First-principles data

formula  case  theory  remark  activation energy for molecular desorption from the Arrhenius equation at 250 °C [eV]  log10 k_des (k_des in s⁻¹) for desorption of the intact molecule at 150 °C  log10 k_des (k_des in s⁻¹) for desorption of the intact molecule at 250 °C  log10 k_des (k_des in s⁻¹) for desorption of the intact molecule at 350 °C  log10 k_des (k_des in s⁻¹) for desorption of the intact molecule at 450 °C
a-SiO2 with an OH site density of 4.1 sites/nm²  pentakis(dimethylamido)tantalum adsorbed, lateral cell area: 1.45 nm²  transition-state theory on optB88-vdW//r²SCAN+rVV10  not checked against measurements; one patch of a glass that a learned potential made; the slab has a lower form  1.41  2.9  6.1  8.3  9.9